DFT results

Task: estimate the DFT (r2SCAN) result for diffusion of the pair of substitutional Si and a vacancy on Ta sites along the Σ7 (21-30) twin boundary in WC-type TaN (remark: not checked against measurements; not relaxed in its magnetic state).
Answer: E_seg relative to the same defect in bulk TaN (negative = bound) -1.63 eV